| Formula | Space group | Case | Functional | Remark | Substitution energy E_sub [eV] |
|---|---|---|---|---|---|
| inverse perovskite PbBa3O | Pm-3m | substitutional Sb impurity at the Pb site, 1-in-7 replacement | r²SCAN | - | -0.87 |
| Hg3As2Cl2 | P-1 | substitutional Br impurity at the Cl site, 1-in-10 replacement | r²SCAN+D4+SOC | doubtful: it includes the strain energy of another functional's geometry | 0.19 |
| SnZn8Au6 | R-3 | substitutional Ga impurity at the Zn site (6-fold site), 1-in-16 replacement | DFT-LDA | doubtful: it includes the strain energy of another functional's geometry | -0.02 |
| SnAlSc6 | P4/mmm | substitutional Sb impurity at the Sn site, 1-in-4 replacement | r²SCAN+SOC | doubtful: it includes the strain energy of another functional's geometry | -0.25 |